Compound; Symmetry; System; Functional; Remark; CBM depth below vacuum [eV]; measured
EuH₂; Pnma, no. 62; (001) slab, 10.4 Å film; r²SCAN; -; 1.77; -
CsVSe₂; C2/c, no. 15; (001) slab, 5.3 Å film; r²SCAN; -; 3.57; -
RbNiBr₃; P6₃/mmc, no. 194; (101̄0) slab, 6.3 Å film; PBEsol; not the ground state; 4.05; -
Ca6S5; C2/m; (010) surface, 6.0 Å film; HSE06; -; 2.34; -
Cs₂PuO₂Cl₄; C2/m, no. 12; (001) slab, 11.8 Å film; HSE06; -; 4.73; -
KH₂N; P2₁2₁2, no. 18; (010) slab, 10.5 Å film; PBEsol; -; 1.07; -
SrTa₂O₆; C2/m, no. 12; (010) slab, 3.9 Å film; HSEsol; -; 3.31; -
KScSe2; P-3m1; (10-10) surface, 13.6 Å film; PBEsol; -; 3.40; -
TiVO₄; Pmc2₁, no. 26; (010) slab, 8.7 Å film; HSE06; -; 4.70; -
BeTl₂GeTe₄; I4̄2m, no. 121; (001) slab, 6.5 Å film; r²SCAN; -; 4.41; -
IrBiS; Pca2₁, no. 29; (100) slab, 9.2 Å film; r²SCAN; -; 4.56; -
FeP₄; -; (110) slab, about 9 Å thick; r²SCAN; -; 4.70; -
BaSrSeTe; R3m, no. 160; (112̄0) slab, 7.0 Å film; WC; -; 2.59; -
CaHgBr₂; R3̄m, no. 166; (112̄0) slab, 4.1 Å film; HISS; -; 2.22; -
CsSnF₃; Pnma, no. 62; (010) slab, 9.0 Å film; PBEsol; -; 1.40; -
InGa₃BP₅; R3m, no. 160; (112̄0) slab, 3.8 Å film; r²SCAN; -; 3.74; -
NaTaN₂; I4̄2d, no. 122; (110) slab, 15.0 Å film; HISS; -; 2.34; -
CoOsF6; R-3; (11-20) surface, 5.2 Å film; r²SCAN+rVV10; -; 5.99; -
AlAs; -; (110) slab, 6.0 Å film; PBEsol; -; 5.15; AlAs (F-43m): electron affinity = 3.5 eV (300 K)
Cs₂CaCl₂I₂; I4/mmm, no. 139; (100) slab, 5.4 Å film; GAM; -; 1.73; -
CsPdTe; C2/m, no. 12; (010) slab, 9.1 Å film; r²SCAN; -; 3.94; -
YInSe3; P21/m; (010) surface, 14.5 Å film; r²SCAN; -; 3.57; -
Ca2LaTaO6; C2/m; (010) surface, 11.7 Å film; r²SCAN; -; 2.18; -
Ca₂MgS₃; Immm, no. 71; (001) slab, 11.6 Å film; HISS; -; 1.45; -
SnTeS₄; -; neutral Te-site vacancy in a sheet, 36-atom cell; HISS+SOC; -; 6.41; -
Hg₂Zn₃Te₅; Cm, no. 8; (010) slab, 8.8 Å film; HSEsol; -; 3.71; -
Ba₂AuP; R3m, no. 160; (112̄0) slab, 9.1 Å film; PBEsol; -; 2.13; -
Ba₂PI; R3̄m, no. 166; (112̄0) slab, 4.7 Å film; HSE06; -; 1.47; -
SiSn; C2; (100) surface, 3.8 Å film, hydrogen-capped; vdW-DF3-opt1; -; 2.93; -
Ca₂Ti₃O₈; C2/m, no. 12; (110) slab, 10.4 Å film; r²SCAN+D3(BJ); -; 2.93; -
CsGaCl₃; P1̄, no. 2; (010) slab, 19.9 Å film; r²SCAN; -; 1.78; -
In₅PAs₄; Imm2, no. 44; (100) slab, 8.5 Å film; mBEEF; -; 4.13; -